| crystal | symmetry | system | method | remark | result |
|---|---|---|---|---|---|
| diamond cubic Si | Fd-3m | interstitial Li next to interstitial O, in its lowest form at each charge | DFT (r2SCAN) | - | relaxation volume (charge +1, Fermi level at the valence band top) 17.7 Å³; relaxation volume (charge +1, Fermi level at the conduction band bottom) 14.9 Å³; slope of the formation energy with tensile biaxial strain in the (001) plane (charge +1, Fermi level at the valence band top) -136 meV/%; slope of the formation energy with tensile strain under uniaxial stress along [110] (charge +1, Fermi level at the valence band top, minimum over orientations) -115 meV/%; slope of the formation energy with tensile strain under uniaxial stress along [110] (charge +1, Fermi level at the valence band top, maximum over orientations) -12 meV/% |
| zinc-blende SiGe | - | interstitial carbon atom, atomically ordered alloy, global-minimum geometry for each charge state q | hybrid DFT (HSE06) | not checked against measurements | relaxation volume (charge 0) 9.3 Å³; slope of the formation energy with tensile biaxial strain in the (001) plane (charge 0, minimum over orientations) -150 meV/%; slope of the formation energy with tensile biaxial strain in the (001) plane (charge 0, maximum over orientations) 109 meV/%; slope of the formation energy with tensile strain under uniaxial stress along [110] (charge 0, minimum over orientations) -72 meV/%; slope of the formation energy with tensile strain under uniaxial stress along [110] (charge 0, maximum over orientations) 105 meV/% |
| Al$_{3}$Zr$_{4}$ | P6/mmm | zirconium vacancy defect, Zr 2e site | DFT (r2SCAN) | - | relaxation volume (189-site supercell) -12.5 Å³; distance from the vacant site to the nearest Zr atom 2.19 Å |
| monoclinic hafnium(IV) oxide | - | hafnium-site copper, most stable geometry for each charge state | DD-r2SCAN | not checked against measurements | relaxation volume (charge -2, Fermi level at the valence band top) 3.4 Å³; relaxation volume (charge -2, Fermi level at the conduction band bottom) 0.9 Å³ |
| Ru (elemental ruthenium) | P6$_{3}$/mmc | N$_{\mathrm{i}}$ migration, highest saddle point on the [001] migration path, N adjacent to 3 Ru | DFT (r2SCAN) | rough, from a coarse k-mesh | relaxation volume 9.9 Å³ |
| Ta | Im-3m | La on Ta's site | DFT (r2SCAN) | - | relaxation volume (216-site supercell) 8.4 Å³; distance from the defect atom to the nearest Ta atom 2.95 Å; Bader charge of the La defect atom 0.15 e |
| HfZrO$_{4}$ (hafnium zirconate) | Pc | lanthanum-hydrogen pair (La$_{\mathrm{Hf}}$–H$_{\mathrm{i}}$), atomically ordered alloy, global-minimum geometry for each charge state q | hybrid DFT (HSE06) | not checked against measurements | relaxation volume (charge -2, Fermi level at the valence band top) 16.1 Å³; relaxation volume (charge -2, Fermi level at the conduction band bottom) 12.6 Å³; slope of the formation energy with tensile biaxial strain in the (001) plane (charge -2, Fermi level at the valence band top) -209 meV/%; slope of the formation energy with tensile strain under uniaxial stress along [100] (charge -2, Fermi level at the valence band top) -30 meV/% |
| CuAu-I ordered InGaAs2 | P-4m2 | As on Ga's site, an ordered alloy, in its lowest form at each charge | DFT (r2SCAN) | not checked against measurements | relaxation volume (charge +2, Fermi level at the valence band top) 9.7 Å³; relaxation volume (charge +2, Fermi level at the conduction band bottom) 40.5 Å³; slope of the formation energy with tensile biaxial strain in the (001) plane (charge +2, Fermi level at the valence band top) -102 meV/%; slope of the formation energy with tensile strain under uniaxial stress along [100] of the tetragonal cell (charge +2, Fermi level at the valence band top) -50 meV/% |
| anatase titanium(IV) oxide | I4$_{1}$/amd | titanium-site cobalt, most stable geometry for each charge state | DFT (r2SCAN) | not checked against measurements | relaxation volume (charge -1, Fermi level at the valence band top) 0.2 Å³; relaxation volume (charge -1, Fermi level at the conduction band bottom) 0.8 Å³ |
| hexagonal gallium mononitride | - | fluorine-fluorine pair (F$_{\mathrm{i}}$–F$_{\mathrm{i}}$), most stable geometry for each charge state | DFT (r2SCAN) | not checked against measurements | relaxation volume (charge -1, Fermi level at the valence band top) 16.0 Å³; relaxation volume (charge -1, Fermi level at the conduction band bottom) 10.3 Å³; slope of the formation energy with tensile biaxial strain in the (001) plane (charge -1, Fermi level at the valence band top) -127 meV/%; slope of the formation energy with tensile strain under uniaxial stress along [100] (charge -1, Fermi level at the valence band top, minimum over orientations) -49 meV/%; slope of the formation energy with tensile strain under uniaxial stress along [100] (charge -1, Fermi level at the valence band top, maximum over orientations) -31 meV/% |
| CoSi (cobalt monosilicide) | P2$_{1}$3 | cobalt-site silver | DFT (r2SCAN) | - | relaxation volume (216-site supercell) 9.0 Å³; distance from the defect atom to the nearest Si atom 2.44 Å; Bader charge of the Ag defect atom -0.46 e |
| monoclinic gallium sesquioxide | - | scandium-vacancy pair (Sc$_{\mathrm{Ga}}$–Vac$_{\mathrm{Ga}}$), minimum-energy geometry along the jump path | DFT (r2SCAN) | depends on the cell's size; a rival form or path lies close; not checked against measurements | relaxation volume (charge -3, Fermi level at the valence band top) 8.8 Å³; relaxation volume (charge -3, Fermi level at the conduction band bottom) -12.9 Å³ |
| AuAl2 | Fm-3m | Al on Au's site | DFT (r2SCAN) | - | relaxation volume (192-site supercell) 2.7 Å³; distance from the defect atom to the nearest Al atom 2.66 Å |
| L12 scandium trialuminide | Pm$\bar{3}$m | scandium-site iron | RPBE | not checked against measurements | relaxation volume -9.2 Å³; local moment on the solute 2.4 μB; change in the total moment from the defect 2.8 μB; slope of the formation energy with tensile biaxial strain in the (001) plane 74 meV/%; slope of the formation energy with tensile strain under uniaxial stress along [100] 31 meV/% |
| alpha-aluminum(III) oxide | R$\bar{3}$c | interstitial molybdenum atom, most stable geometry for each charge state | hybrid DFT (HSE06) | not checked against measurements | relaxation volume (charge 0) 17.9 Å³; slope of the formation energy with tensile biaxial strain in the (001) plane (charge 0) -435 meV/%; slope of the formation energy with tensile strain under uniaxial stress along [100] (charge 0) -153 meV/% |
| RuAl | Pm-3m | N migration by the interstitial mechanism, at the highest saddle for diffusion in three dimensions, N next to 2 Ru and 2 Al | DFT (r2SCAN) | rough, from a coarse k-mesh | relaxation volume 10.6 Å³ |
| Al$_{3}$Ni$_{5}$ | Cmmm | interstitial oxygen atom, axes labelled so that a is shorter than b | DFT (r2SCAN) | - | relaxation volume (192-site supercell) 12.1 Å³; distance from the defect atom to the nearest Al atom 1.73 Å |
| MgO (magnesium monoxide) | Fm$\bar{3}$m | indium-vacancy pair (In$_{\mathrm{Mg}}$–Vac$_{\mathrm{Mg}}$), minimum-energy geometry along the jump path | DFT (r2SCAN) | a rival form or path lies close; not checked against measurements | relaxation volume (charge -1, Fermi level at the valence band top) 8.3 Å³; relaxation volume (charge -1, Fermi level at the conduction band bottom) -1.5 Å³ |
| diamond (carbon) | - | interstitial hydrogen atom, most stable geometry for each charge state | hybrid DFT (HSE06) | - | relaxation volume (charge -1, Fermi level at the valence band top) 5.3 Å³; relaxation volume (charge -1, Fermi level at the conduction band bottom) 4.5 Å³; slope of the formation energy with tensile biaxial strain in the (001) plane (charge -1, Fermi level at the valence band top) -276 meV/%; slope of the formation energy with tensile strain under uniaxial stress along [110] (charge -1, Fermi level at the valence band top, minimum over orientations) -270 meV/%; slope of the formation energy with tensile strain under uniaxial stress along [110] (charge -1, Fermi level at the valence band top, maximum over orientations) -3 meV/% |
| monoclinic ZrO2 | P21/c | interstitial B, in the lowest form on its migration path | DFT-PBEsol | a rival form or path lies close; not checked against measurements | relaxation volume (charge +3, Fermi level at the valence band top) 3.3 Å³; relaxation volume (charge +3, Fermi level at the conduction band bottom) 6.2 Å³ |
| wurtzite zinc monoxide | P6$_{3}$mc | zinc-site ruthenium, most stable geometry for each charge state | DD-r2SCAN | not checked against measurements | relaxation volume (charge +2, Fermi level at the valence band top) 9.6 Å³; relaxation volume (charge +2, Fermi level at the conduction band bottom) 14.5 Å³; slope of the formation energy with tensile biaxial strain in the (001) plane (charge +2, Fermi level at the valence band top) -173 meV/%; slope of the formation energy with tensile strain under uniaxial stress along [100] (charge +2, Fermi level at the valence band top) -47 meV/% |
| 4H-carborundum | - | silicon-site cobalt, most stable geometry for each charge state | DD-r2SCAN | not checked against measurements | relaxation volume (charge -2, Fermi level at the valence band top) 5.4 Å³; relaxation volume (charge -2, Fermi level at the conduction band bottom) 4.5 Å³; slope of the formation energy with tensile biaxial strain in the (001) plane (charge -2, Fermi level at the valence band top) -78 meV/%; slope of the formation energy with tensile strain under uniaxial stress along [100] (charge -2, Fermi level at the valence band top) -31 meV/% |
| beta-trisilicon tetranitride | - | nitrogen-site carbon, most stable geometry for each charge state | hybrid DFT (HSE06) | not checked against measurements | relaxation volume (charge 0) 4.1 Å³ |
| hexagonal La2O3 | P-3m1 | interstitial H next to interstitial O, in its lowest form at each charge | DFT (r2SCAN) | not checked against measurements | relaxation volume (charge +1, Fermi level at the valence band top) 20.5 Å³; relaxation volume (charge +1, Fermi level at the conduction band bottom) 20.8 Å³; slope of the formation energy with tensile biaxial strain in the (001) plane (charge +1, Fermi level at the valence band top) -137 meV/%; slope of the formation energy with tensile strain under uniaxial stress along [100] (charge +1, Fermi level at the valence band top, minimum over orientations) -44 meV/%; slope of the formation energy with tensile strain under uniaxial stress along [100] (charge +1, Fermi level at the valence band top, maximum over orientations) 8 meV/% |